Computed values

## Al₃Ta [#139], D022 lattice held at a constant hydrostatic tension of 2 GPa and strained in tension along [100], other stresses relaxed, stress and strain counted from the hydrostatically loaded state
RPBE results
remark: not checked against measurements; in r2SCAN an instability sets in before the peak
ideal strength in tension (first peak of the true stress vs. strain curve): 18.3 GPa
engineering strain corresponding to the ideal tensile strength: 13.8 %